DFT results

## bare TiN(100) surface, MoO2Cl2 adsorbed on a full inhibitor layer of butanethiol (bound by BuSH → C4H9S* + ½ H2; 5.6 per nm²), slab cell with a surface area of 1.78 nm²
r²SCAN+rVV10 results
remark: the reference layer relaxed to a lower form
shortest distance from the molecule's Mo to an inhibitor's H: 2.93 angstrom
precursor Mo height above the top non-hydrogen atom of the undisturbed layer: 3.1 angstrom
total Bader charge of the adsorbed molecule: -0.21 e

## amorphous HfO2 surface bearing 6.7 OH groups per nm², reaction O-H* + HfCp(NMe2)3 → O-Hf(C5H5)(NMe2)2* + HNMe2 (HfCp(NMe2)3 = (cyclopentadienyl)tris(dimethylamido)hafnium) at a full inhibitor layer of benzotriazole (bound by benzotriazole + OH* → C6H4N3* + H2O; 4.2 per nm²), at a gas pressure of 10 Pa, in a 1.19 nm² simulation cell
transition-state theory on rev-vdW-DF2//r²SCAN+rVV10 results
remark: not checked against measurements; a surface atom is drawn up, over an unknown barrier; from a constrained structure, not a true saddle; one patch of a glass that a learned potential made; the final products' energy is unknown; with estimated vibrations
log₁₀ of the net reaction rate per surface site (s⁻¹) at 150 °C, side reactions ignored: -50.7
log₁₀ of the net reaction rate per surface site (s⁻¹) at 250 °C, side reactions ignored: -42.4
log₁₀ of the net reaction rate per surface site (s⁻¹) at 350 °C, side reactions ignored: -36.7

## a-MoO3 with 4.1 OH/nm² (Mo native oxide model), tricarbonyl(trimethylenemethane)ruthenium adsorbed on a full inhibitor layer of bis(dimethylamino)dimethylsilane (bound by SiMe2(NMe2)2 + H* → SiC4H12N* + C2H7N; 2.0 per nm²), less one molecule per cell,, at a gas pressure of 10 Pa, in a 1.46 nm² simulation cell
transition-state theory on r²SCAN+rVV10 results
remark: not checked against measurements; one patch of a glass that a learned potential made; the reference layer relaxed to a lower form; with estimated vibrations
common logarithm of the fraction of sites occupied by the intact molecule at equilibrium at 250 °C, disregarding reactions: -6.1

## bare Cu(111), reaction AlHMe2 → AlMe2* + H* (AlHMe2 = hydridodimethylaluminium) at a full inhibitor layer of butanethiol (bound by BuSH → C4H9S* + ½ H2; 6.1 per nm²), 1.48 nm² cell
r²SCAN+rVV10 results
remark: not checked against measurements
adsorbed-product state energy with respect to the isolated reactants: 0.57 eV

## β-Si3N4(0001) with 6.0 OH and 6.0 NH per nm², carrying the product of O-H* + Mo(MeCp)(CO)2(NO) → O-Mo(CO)2(NO)* + MeCpH, H2 adsorbed, at a gas pressure of 10 Pa, in a 1.50 nm² simulation cell
transition-state theory on optB88-vdW//r²SCAN+rVV10 results
remark: not checked against measurements; the precursor's own reaction is doubtful; the slab has a lower form
common logarithm of the fraction of sites occupied by the intact molecule at equilibrium at 250 °C, disregarding reactions: -9.2

## bare Ru(0001), reaction HfCp(NMe2)3 → C11H22HfN3* + H* (by C-H scission; HfCp(NMe2)3 = (cyclopentadienyl)tris(dimethylamido)hafnium) at a full inhibitor layer of butyltrihydroxysilane (bound by Si(nBu)(OH)3 → SiC4H11O3* + ½ H2; 5.1 per nm²), 1.57 nm² cell
r²SCAN+rVV10 results
remark: not checked against measurements; from a constrained structure, not a true saddle
saddle-point energy relative to the isolated reactants: 5.57 eV
ETS − EIS, with the adsorbed state as initial state (IS): 6.28 eV
shift of the transition-state energy by the inhibitor, inhibited less uninhibited surface, each at its best site: 8.63 eV

## methyl-terminated amorphous SiO2 with residual OH (2.8 Si-CH3 and 1.4 OH per nm²), a model of SiOCH, reaction OH* + PhPO3H2 → C6H6O3P* + H2O (PhPO3H2 = phenylphosphonic acid), at a gas pressure of 10 Pa, in a 1.45 nm² simulation cell
transition-state theory on r²SCAN+rVV10 results
remark: not checked against measurements; one patch of a glass that a learned potential made; the slab may have a lower form
Arrhenius activation energy for product desorption into the gas phase at 250 °C: 0.38 eV
log10(ν_des / s⁻¹) of the gaseous product at 250 °C: 15.1
decadic logarithm of the rate constant for release of the gaseous product from the surface in s⁻¹ at 250 °C: 11.5

## clean W(110) surface, reaction Hf(NMe2)4 → C8H23HfN4* + H* (by C-H scission; Hf(NMe2)4 = tetrakis(dimethylamido)hafnium) at a full inhibitor layer of FC6H4NH2 (bound by FC6H4NH2 → C6H5NF* + ½ H2; 2.7 per nm²), at a gas pressure of 10 Pa, in a 1.48 nm² simulation cell
transition-state theory on r²SCAN+rVV10 results
remark: not checked against measurements; a product has no bond to the surface, and might desorb; other bonds change too; with estimated vibrations
log₁₀ of the net reaction rate per surface site (s⁻¹) at 150 °C, side reactions ignored: 4.1
log₁₀ of the net reaction rate per surface site (s⁻¹) at 250 °C, side reactions ignored: 4.1
log₁₀ of the net reaction rate per surface site (s⁻¹) at 350 °C, side reactions ignored: 4.0

## OH-terminated amorphous Al2O3 (7.2 OH per nm²) carrying O-Ru(C5H5)* formed via O-H* + RuCp2 → O-Ru(C5H5)* + CpH, H2 adsorbed, slab cell with a surface area of 1.11 nm²
r²SCAN+rVV10 results
remark: a bond of the adsorbed molecule is much longer than in the gas; one patch of a glass that a learned potential made; the slab has a lower form
adsorption-induced dipole moment per cell, positive if its positive end points away from the surface: 0.16 e Å
ZPE correction to the adsorption energy: 0.16 eV
entropy change upon adsorption within the harmonic approximation, T = 250 °C, p = 1 bar: -127 J/(mol K)

## clean Mo(110) surface, reaction [C5H13O2Si]* + Ru(tmm)(CO)3 → [C5H13O2Si]Ru(tmm)(CO)2* + CO (Ru(tmm)(CO)3 = tricarbonyl(trimethylenemethane)ruthenium) at a full inhibitor layer of trimethoxy(propyl)silane (bound by Si(nPr)(OMe)3 → SiC5H13O2* + CH2O* + ½ H2; 2.0 per nm²), at a gas pressure of 10 Pa, in a 1.54 nm² simulation cell
transition-state theory on rev-vdW-DF2//r²SCAN+rVV10 results
remark: not checked against measurements; from a constrained structure, not a true saddle; the final products' energy is unknown; with estimated vibrations
log₁₀ of the net reaction rate per surface site (s⁻¹) at 150 °C, side reactions ignored: -20.2
log₁₀ of the net reaction rate per surface site (s⁻¹) at 250 °C, side reactions ignored: -16.9

## bare RuO2(110) surface, reaction HfCl4 → HfCl3* + Cl* at a full inhibitor layer of aniline (bound by aniline → C6H6N* + H*; 1.7 per nm²), slab cell with a surface area of 1.18 nm²
r²SCAN+rVV10 results
remark: an unconfirmed saddle; r2SCAN+rVV10's magnetism here may be an artefact; the inhibitors move aside, over an unknown barrier
partial charge of the reacting Ru atom at the transition state from Bader analysis: 1.75 e
partial charge of the reacting Hf atom at the transition state from Bader analysis: 2.54 e
partial charge of the reacting Cl atom at the transition state from Bader analysis: -0.62 e

## bare tetragonal W2N(001), β-Mo2N-type, reaction Hf(NMe2)4 → Hf(NMe2)3* + NMe2* (Hf(NMe2)4 = tetrakis(dimethylamido)hafnium), slab cell with a surface area of 1.46 nm²
rev-vdW-DF2//r²SCAN+rVV10 results
remark: not checked against measurements; its electronic state is in doubt; the slab has a lower form
adsorbed-product state energy with respect to the isolated reactants: -3.84 eV